First-principles data

α-cristobalite SiO2(101) surface with 4.9 single silanol groups per nm², C atom (in a molecule with no bond to the surface; bonded to 2 H, N and C; one of 4 alike) of intact adsorbed Hf(NEtMe)4, surface coverage 0.61 nm⁻² | r²SCAN on r²SCAN+rVV10 geometries (remark: at best metastable, as a reacted form is lower) | C Bader charge (ground state) 0.42 e | atoms-in-molecules (AIM) charge on C with the core vacancy present and its charge counted -0.73 e | change in adsorbate Bader electron population from the ground state to the core-hole state (overestimates electron transfer) 0.04 | range of initial-state C 1s core-level shifts among like atoms (max − min) 0.54 eV